- rhombohedral Ac$_2$CCl$_2$ (R$\bar{3}$m): DFT-HSE06 calculated direct gap E$_g$^dir 1.05 eV, calculated band gap including spin-orbit coupling 0.93 eV